| Crystal | Space group | Case | Functional | Remark | Result | experiment |
|---|---|---|---|---|---|---|
| rock-salt lead telluride | - | F_Te defect | HSE | - | transition level (+/-) above Ev 0.96 eV; transition level (+/-) below Ec 0.19 eV | - |
| zinc-blende ZnSe | F-43m | Ti_Zn defect | DD-RSH-CAM | this method failed its lab check on such levels | double donor level (2+/+) above Ev 0.34 eV; donor level (+/0) above Ev 1.61 eV; donor level (+/0) below Ec 1.45 eV | ZnSe (F-43m): defect level above the valence band = 1.75 eV (for Ti, donor (0/+), substitutional on cation site) |
| AgZn2GaSe4 | Pm | Se vacancy, site 1a at 0.14 0 0.34 | HSE | further charges may be stable | transition level (2+/0) above Ev 0.26 eV; transition level (2+/0) below Ec 0.30 eV | - |
| BaSrO2 | R-3m | Sr vacancy | HSE | - | double acceptor level (-/2-) above Ev 0.70 eV; double acceptor level (-/2-) below Ec 3.30 eV | - |
| monoclinic zirconium dioxide | P21/c | Ca_Zr-N_O pair | PBE0 | the host may rearrange around Ca_Zr–N_O(0) | donor level (+/0) above Ev 2.55 eV; transition level (0/3-) above Ev 2.87 eV | - |
| NaBa3TaO6 | R-3c | Na on Ta's site | r2SCAN with HSE06 band edges | - | double acceptor level (-/2-) above Ev 1.53 eV; double acceptor level (-/2-) below Ec 3.39 eV; transition level (3-/4-) above Ev 2.09 eV; transition level (3-/4-) below Ec 2.83 eV | - |
| ZnAs | Pbca | Te on As's site | HSE | further charges may be stable | transition level (+/-) above Ev 0.84 eV; transition level (+/-) below Ec 0.06 eV | - |
| BaAl(BO3)F2 (BABF) | P-62c | substitutional vanadium impurity at the Al site | r2SCAN with HSE06 band edges | - | double acceptor level (-/2-) above Ev 8.07 eV; double acceptor level (-/2-) below Ec 0.23 eV | - |
| brannerite-type zinc metavanadate | - | Si_V defect | r2SCAN with HSE06 band edges | - | acceptor level (0/-) above Ev 1.29 eV; acceptor level (0/-) below Ec 2.52 eV | - |
| Ag2BiSbSe4 | Imma | interstitial H | HSE | - | transition level (+/-) above Ev 0.55 eV; transition level (+/-) below Ec 0.11 eV | - |
| 4H-SiC | P63mc | interstitial Ti | DD-RSH-CAM | this method failed its lab check on such levels | acceptor level (0/-) above Ev 3.35 eV; acceptor level (0/-) below Ec 0.01 eV | - |
| PtSiSb | Pbca | N_Sb defect | HSE | - | double acceptor level (-/2-) above Ev 0.34 eV; double acceptor level (-/2-) below Ec 0.05 eV | - |
| scandium aluminate perovskite | Pnma | Sc_i defect | HSE | further charges may be stable | triple donor level (3+/2+) above Ev 4.70 eV; triple donor level (3+/2+) below Ec 1.87 eV; double donor level (2+/+) above Ev 5.39 eV; double donor level (2+/+) below Ec 1.18 eV | - |
| Sr3Ta6Si4O26 | P-62m | Si vacancy | r2SCAN with HSE06 band edges | - | transition level (4+/3+) above Ev 0.73 eV; transition level (4+/3+) below Ec 3.98 eV | - |
| MgNH | P6/m | H vacancy, site 6j at 0.24 0.66 0 | HSE | - | acceptor level (0/-) above Ev 1.72 eV; acceptor level (0/-) below Ec 1.79 eV | - |
| anatase TiO2 | I41/amd | interstitial Si | r2SCAN with HSE06 band edges | further charges may be stable | donor level (+/0) above Ev 3.63 eV; donor level (+/0) below Ec 0.00 eV | - |
| BaSr4Au2O8 | I4/mmm | Au vacancy | HSE | further charges may be stable | double donor level (2+/+) above Ev 1.15 eV; double donor level (2+/+) below Ec 1.87 eV; transition level (+/-) above Ev 1.25 eV; transition level (+/-) below Ec 1.77 eV | - |
| PtDySb | F-43m | H_i defect | HSE | 4f levels left out | transition level (+/-) above Ev 0.17 eV; transition level (+/-) below Ec 0.60 eV | - |
| rhombohedral perovskite LAO | - | Hf_Al-N_O pair | r²SCAN | Hf_Al–N_O(+4) has rearranged away from the named sites; Hf_Al–N_O(+4) may not be converged | transition level (4+/2+) above Ev 0.17 eV | - |
| Cu2CdGeSe2S2 | C2 | N on Se's site | DD-RSH-CAM | - | acceptor level (0/-) above Ev 0.93 eV; acceptor level (0/-) below Ec 0.71 eV | - |
| double perovskite NbTmBa2O6 | - | N_O defect | r2SCAN with HSE06 band edges | further charges may be stable; 4f levels left out | triple donor level (3+/2+) above Ev 0.93 eV | - |
| BaSi2O5 (barium disilicate) | Pnma | O_i defect | r2SCAN with HSE06 band edges | - | double donor level (2+/+) above Ev 0.28 eV | - |
| cubic potassium antimonide | - | V_Sb defect | DD-RSH-CAM | - | triple donor level (3+/2+) above Ev 0.07 eV; triple donor level (3+/2+) below Ec 1.76 eV; double donor level (2+/+) above Ev 0.88 eV; double donor level (2+/+) below Ec 0.96 eV; donor level (+/0) above Ev 1.83 eV; donor level (+/0) below Ec 0.01 eV | - |
| ordered Sr0.8Ca0.2O | I4/m | N_O defect, 2b site (0, 0, 0.5) | r2SCAN with HSE06 band edges | - | donor level (+/0) above Ev 1.30 eV; donor level (+/0) below Ec 3.59 eV; acceptor level (0/-) above Ev 2.58 eV; acceptor level (0/-) below Ec 2.31 eV | - |
| chalcopyrite CuBSe2 | I-42d | Mg_Cu defect | HSE | - | transition level (+/-) above Ev 1.90 eV; transition level (+/-) below Ec 0.49 eV | - |
| ordered In0.5Al0.5N | Pmc21 | Mn_In defect | r2SCAN with HSE06 band edges | - | donor level (+/0) above Ev 1.24 eV; donor level (+/0) below Ec 1.26 eV; acceptor level (0/-) above Ev 2.05 eV; acceptor level (0/-) below Ec 0.46 eV | - |
| Hf3CeO8 | P-1 | V_Ce defect | r2SCAN with HSE06 band edges | - | transition level (4+/3+) above Ev 0.80 eV; transition level (4+/3+) below Ec 3.12 eV | - |
| chalcopyrite-ordered In0.5Ga0.5As | - | As_Ga defect | HSE | further charges may be stable | double donor level (2+/+) above Ev 0.49 eV; double donor level (2+/+) below Ec 0.37 eV; donor level (+/0) above Ev 0.84 eV; donor level (+/0) below Ec 0.02 eV | - |
| MgS | F-43m | P on S's site | r2SCAN with HSE06 band edges | - | transition level (3+/+) above Ev 0.68 eV; transition level (3+/+) below Ec 3.84 eV | - |
| Cs3Y(PO4)2 | P21 | V on Y's site, site 2a at 0.16 0.15 0.66 | r2SCAN with HSE06 band edges | - | double donor level (2+/+) above Ev 1.51 eV; double donor level (2+/+) below Ec 4.74 eV; donor level (+/0) above Ev 2.62 eV; donor level (+/0) below Ec 3.64 eV; acceptor level (0/-) above Ev 4.25 eV; acceptor level (0/-) below Ec 2.01 eV | - |
| double perovskite barium yttrium tantalate | Fm-3m | W_Ta defect | r2SCAN with HSE06 band edges | further charges may be stable; The perfect crystal gains by a distortion that a defect or a carrier set off in another calculation, so it is probably unstable at 0 K, and these numbers are for the undistorted form | donor level (+/0) above Ev 3.99 eV; donor level (+/0) below Ec 0.97 eV; acceptor level (0/-) above Ev 4.33 eV; acceptor level (0/-) below Ec 0.63 eV; double acceptor level (-/2-) above Ev 4.74 eV; double acceptor level (-/2-) below Ec 0.22 eV | - |
| cubic double perovskite TaScBa2O6 | - | W_Ta defect | r2SCAN with HSE06 band edges | further charges may be stable | donor level (+/0) above Ev 3.86 eV; donor level (+/0) below Ec 0.80 eV; acceptor level (0/-) above Ev 4.14 eV; acceptor level (0/-) below Ec 0.52 eV; double acceptor level (-/2-) above Ev 4.36 eV; double acceptor level (-/2-) below Ec 0.29 eV | - |